First-principles data

hydroxyl-terminated α-Al2O3(0001) at a bridging OH coverage of 15.3 nm⁻², surface O atom (bonded to H and 2 Al, and to Ti of the adsorbate; level with the adsorbate-free surface's top heavy atom) beside the adsorbed product of the step O-H* + O-TiCl3* → (O)2TiCl2* + HCl (earlier: TiCl4 binds at O-H and loses Cl as HCl), coverage 0.73 × 10¹⁴ cm⁻²; r2SCAN on r2SCAN+rVV10 geometries (remark: the product may have lower forms); ground-state q_Bader(O): -1.46 e; QTAIM charge of O in the presence of the core hole, including the hole's charge: -0.92 e